Computed values

When trigonal SiF (P-3m1) is calculated with the Bethe-Salpeter equation for an X-ray absorption spectrum (on r2SCAN's bands), the cross-section at the first peak of the F K edge by the Bethe-Salpeter equation is 0.54 Mb.
We ran the Bethe-Salpeter equation for an X-ray absorption spectrum (on r2SCAN's bands) on cubic NF3 (I-43d) (element: F) and found that its cross-section at the first peak of the F K edge by the Bethe-Salpeter equation is 4.79 Mb.
When NO2F (C2/c) is calculated with the Bethe-Salpeter equation for an X-ray absorption spectrum (on r2SCAN's bands), the cross-section at the first peak of the F K edge by the Bethe-Salpeter equation is 4.14 Mb.
We ran the Bethe-Salpeter equation for an X-ray absorption spectrum (on r2SCAN's bands) on tetragonal XeF2 (I4/mmm) and found that its cross-section at the first peak of the F K edge by the Bethe-Salpeter equation is 2.64 Mb.
We ran the Bethe-Salpeter equation for an X-ray absorption spectrum (on r2SCAN's bands) on ClO3F (R3m) and found that its cross-section at the first peak of the F K edge by the Bethe-Salpeter equation is 3.74 Mb.